## Cs₂Hf₉N₁₂ [C2/m, #12]
r2SCAN results
G-modulus: 64 GPa
modulus of elasticity in tension: 166 GPa

## Ti3GeN2 [P63/mmc]
r2SCAN results
G-modulus: 125 GPa
modulus of elasticity in tension: 312 GPa

## V12ReOs3 [Pm-3m]
PBEsol results
G-modulus: 105 GPa
modulus of elasticity in tension: 277 GPa

## Cu₄WO₅ [I4̄, #82]
r²SCAN+U+rVV10 results
G-modulus: 13 GPa
modulus of elasticity in tension: 35 GPa